gaseous GeCl3(OAc)⁻, doublet, anion of: (acetato)trichlorogermane
functional: ωB97X-D3(BJ)
Hirshfeld atomic charge of Ge: 0.30 e
least positive Hirshfeld partial charge among the chlorine atoms: -0.33 e
highest Hirshfeld charge on any Cl atom: -0.27 e
Hirshfeld charge on the acetato ligand: -0.37 e
net Hirshfeld spin population at the Ge site: 0.44
minimum stockholder (Hirshfeld) spin population at an individual Cl atom: 0.07

gaseous GeCl3Br⁺, doublet, cation of: bromotrichlorogermane
functional: ωB97X-D3(BJ)
Hirshfeld atomic charge of Ge: 0.49 e
least positive Hirshfeld partial charge among the chlorine atoms: 0.04 e
highest Hirshfeld charge on any Cl atom: 0.11 e
Hirshfeld atomic charge of Br: 0.32 e
net Hirshfeld spin population at the Ge site: 0.01
minimum stockholder (Hirshfeld) spin population at an individual Cl atom: 0.00

gaseous GeH3Et, name: ethylgermane
functional: ωB97X-D3(BJ)
Hirshfeld atomic charge of Ge: 0.27 e
net Hirshfeld charge on each monatomic H ligand of the central Ge: -0.07 e
charge on the ethyl moiety from Hirshfeld population analysis: -0.08 e

gaseous GeH(NMe2)2, name: bis(dimethylamido)hydridogermanium
functional: ωB97X-D3(BJ)
Hirshfeld atomic charge of Ge: 0.27 e
q_Hirshfeld(terminal H on central Ge): -0.07 e
lowest Hirshfeld charge on a single dimethylamido ligand: -0.11 e
maximum Hirshfeld charge among the dimethylamido ligands: -0.09 e
net Hirshfeld spin population at the Ge site: 0.57
Hirshfeld spin density on the terminal H of the central Ge atom: 0.08

gaseous GeOCl2⁺, doublet, cation of: dichlorooxogermanium
functional: ωB97X-D3(BJ)
Hirshfeld atomic charge of Ge: 0.77 e
Hirshfeld atomic charge of O: -0.04 e
Hirshfeld charge on each Cl atom: 0.13 e
net Hirshfeld spin population at the Ge site: 0.04
net Hirshfeld spin population at the O site: 0.94
integrated spin density on each Cl atom (Hirshfeld partitioning): 0.01

gaseous GeOBr⁻, singlet, anion of: bromooxogermanium
functional: ωB97X-D3(BJ)
Hirshfeld atomic charge of Ge: 0.06 e
Hirshfeld atomic charge of O: -0.57 e
Hirshfeld atomic charge of Br: -0.49 e

gaseous GeHMeCl2⁻, doublet, anion of: dichloro(methyl)germane
functional: ωB97X-D3(BJ)
Hirshfeld atomic charge of Ge: 0.14 e
q_Hirshfeld(terminal H on central Ge): -0.10 e
net Hirshfeld charge on the Me ligand: -0.18 e
Hirshfeld charge on each Cl atom: -0.43 e
net Hirshfeld spin population at the Ge site: 0.58
Hirshfeld spin density on the terminal H of the central Ge atom: 0.05

gaseous GeCl3(OMe), name: trichloro(methoxy)germane
functional: ωB97X-D3(BJ)
Hirshfeld atomic charge of Ge: 0.49 e
least positive Hirshfeld partial charge among the chlorine atoms: -0.12 e
highest Hirshfeld charge on any Cl atom: -0.10 e
methoxy group Hirshfeld charge q(OMe): -0.15 e

gaseous Ge(NH2)4, name: tetraaminogermane
functional: ωB97X-D3(BJ)
Hirshfeld atomic charge of Ge: 0.53 e
Hirshfeld charge on each NH2 ligand: -0.13 e

gaseous GeMe3(OSiH3), name: trimethyl(siloxy)germane
functional: ωB97X-D3(BJ)
Hirshfeld atomic charge of Ge: 0.49 e
Hirshfeld group charge of each methyl ligand: -0.07 e
Hirshfeld charge on the siloxo ligand: -0.28 e

gaseous GeH3(NCO), name: (isocyanato)germane
functional: ωB97X-D3(BJ)
Hirshfeld atomic charge of Ge: 0.41 e
Hirshfeld charge on each H atom: -0.05 e
Hirshfeld charge on the isocyanato ligand: -0.27 e

gaseous GeMe3(SiMe3), name: trimethyl(trimethylsilyl)germane
functional: ωB97X-D3(BJ)
Hirshfeld atomic charge of Ge: 0.28 e
Hirshfeld group charge of each methyl ligand: -0.10 e
Hirshfeld charge on the trimethylsilyl ligand: 0.02 e